r²SCAN+rVV10 gives a single Co atom adsorbed on the Al(111) surface at a biaxial tensile strain of 3% (remark: this method missed its lab check on metal adatoms; one such structure, met by chance) an adsorption energy from the free atom, once it has entered or rearranged the surface of -4.996 eV.

DFT-PBEsol predicts that the isolated Zr adatom on Pt(111) at an A step (square microfacet) (remark: the same calculation in r2SCAN+rVV10 missed its lab check on metal adatoms; one such structure, met by chance) has an adsorption energy from the free atom, once it has entered or rearranged the surface of -10.086 eV.